SnC in #186 by DFT-PBEsol -> V/N 16 Å3/atom
ZrTiN2 in P-3m1, 4 + 4 superlattice by DFT-PBE -> V/N 11 Å3/atom
infinite-layer CaCoO2 in #123 by rigid-ion Morse (force field) (remark: doubtful: it relaxed to a cell whose proportions differ from the given one's by over 8%) -> V/N 12 Å3/atom
L12 NbCo3 in Pm-3m by SevenNet-l3i5 (machine-learned potential) -> V/N 12 Å3/atom
SrMg2N2 in P-3m1 by PET-OMat-S (machine-learned potential) -> V/N 15 Å3/atom
BAlSb2 in #156 by DFT (LDA) -> V/N 23 Å3/atom
ZnHgS2 in #156 by DFT-PBEsol -> V/N 22 Å3/atom
Hg4TeSSe2 in #156, superlattice with a 1 + 1 repeat by DFT-PBE -> V/N 32 Å3/atom